DFT results

At the hybrid DFT (HSE06) level, Al1 Ga1 N1 Sb1 in P-4m2 shows a lowest optical phonon at the zone centre (negative if imaginary) of -72.08 cm⁻¹. At the DFT-PBEsol level, Cu1 Ru5 W2 in Amm2 (remark: without LO-TO splitting) shows a highest zone-center phonon frequency of 260 cm-1. According to r2SCAN+rVV10, Ca1 Sb1 Sr1 in I4/mmm has a volume of 34.1 Å³/atom. At the hybrid DFT (HSE06) level, L12 TaCo3 in Pm-3m (+1.5% (001) biaxial strain, out-of-plane dimension fixed) (remark: without LO-TO splitting) shows a highest zone-center phonon frequency of 296 cm-1. According to OFR2, C2 Ta1 Zr2 in C2/c has a formation energy of -0.84 eV/atom. According to PET-OMat-S (machine-learned potential), RbMgSbBr6 in P312 has an elastic constant C44 of 4.38 GPa, a Poisson's ratio (Hill average) of 0.323, a longitudinal speed of sound in a polycrystal of 2.300 km/s, a transverse speed of sound in a polycrystal of 1.177 km/s and an elastic Debye temperature of 116.1 K. At the LDA (VWN) level, Bi1 I6 K2 Li1 in R3 shows a calculated smallest direct gap of 2.506 eV. According to DFT (r2SCAN), Ge5 Si3 in Amm2 has a calculated band gap of 0.49 eV. At the hybrid DFT (HSE06) level, carbon in Fd-3m (uniaxially strained by +2.4% along [111]) shows a calculated smallest direct gap of 6.370 eV. In the lab, unstrained C (diamond, Fd-3m) shows a smallest direct gap of 7.3 eV (298 K). At the DFT-PBEsol level, Cd1 Se1 Te1 Zn1 in I212121 shows a lowest optical phonon at the zone centre (negative if imaginary) of 43.59 cm⁻¹. At the DFT-PBEsol level, Al1 Ir2 Ti1 in Fm-3m shows a lowest optical phonon at the zone centre (negative if imaginary) of 64.72 cm⁻¹. According to SevenNet-0 (machine-learned potential), Al5 As5 Ga1 Sb1 in P3m1 (ε_biax = -1.5% in the (0001) plane) has a lowest optical phonon at the zone centre (negative if imaginary) of 34.39 cm⁻¹. At the DFT (r2SCAN) level, Co1 Cr2 in Fd-3m (ε_biax = -0.5% in the (111) plane) shows a lattice constant a of 6.445 Å, a density of 8.085 g/cm³, a mean distance to the nearest neighbour of 2.405 Å, a shortest distance from Cr to its first shell of neighbours of 2.272 Å, a longest distance from Cr to its first shell of neighbours of 2.286 Å and a strain normal to the (111) plane of 0.416 %. At the DFT-PBEsol level, Al2 Ga1 In1 N4 in Pmm2 shows a static dielectric constant of 10.1. According to DFT (r2SCAN), Cd6 Hg1 Se1 Te6 in R3m has a density of 5.930 g/cm³, a mean distance to the nearest neighbour of 2.800 Å, a lattice constant a of 4.603 Å, a lattice constant c of 78.73 Å and a mean distance from the Hg site to its 4 nearest neighbours of 2.782 Å. At the DFT-PBEsol level, Ga1 O6 Y3 in Cmc21 (pressurized to 8 GPa) (remark: without LO-TO splitting) shows a highest zone-center phonon frequency of 686 cm-1. According to hybrid DFT (HSE06), K1 Rb1 S5 in Cm (pressurized to 4.5 GPa) has a calculated smallest direct gap of 2.252 eV. According to hybrid DFT (HSE06), KRhS2 in P-3m1 has a calculated band gap of 2.28 eV. According to DFT (r2SCAN), GaB3N4 in Pm (remark: without LO-TO splitting) has a highest zone-center phonon frequency of 1242 cm-1. At the DFT (r2SCAN) level, Mg2 O1 S3 Zn2 in Cm shows a mean electronic relative permittivity of 4.541 and a long-wavelength refractive index (mean over directions) of 2.131. At the hybrid DFT (HSE06) level, Al2 C1 Ti6 in P4/mmm (in the Ti6Ga2C lattice) shows a calculated band gap of 0.00 eV. At the DFT (r2SCAN) level, In2Al3As3P2 in R3m (remark: without LO-TO splitting) shows a highest zone-center phonon frequency of 450 cm-1. According to DFT (r2SCAN), Ag1 Cu1 Fr2 S4 Ti1 in C222 (uniaxially strained by -2% along [010]) has a lowest optical phonon at the zone centre (negative if imaginary) of 23.33 cm⁻¹, a mean electronic relative permittivity of 4.933 and a long-wavelength refractive index (mean over directions) of 2.221. At the optPBE-vdW level, Sb4 Se3 in R-3m (remark: without LO-TO splitting) shows a highest zone-center phonon frequency of 187 cm-1.